DFT results

According to r²SCAN, amorphous In-Ga mixed oxide with a molar In-to-Ga ratio of 3:1 (pristine) (remark: such values missed their lab check; a learned potential made the glass) has a mean size of the quadrupole coupling C_Q of ¹⁷O (mean over 8 quenched samples) of 3.46 MHz, a mean size of the quadrupole coupling C_Q of ¹⁷O (lowest of 8 quenched samples) of 3.13 MHz, a mean size of the quadrupole coupling C_Q of ¹⁷O (highest of 8 quenched samples) of 3.68 MHz, a scatter (1σ) of the mean size of the quadrupole coupling C_Q of ¹⁷O (over 8 quenched samples) of 0.18 MHz, a mean size of the quadrupole coupling C_Q of ⁷¹Ga (mean over 8 quenched samples) of 16.2 MHz and a mean size of the quadrupole coupling C_Q of ⁷¹Ga (lowest of 8 quenched samples) of 14.5 MHz.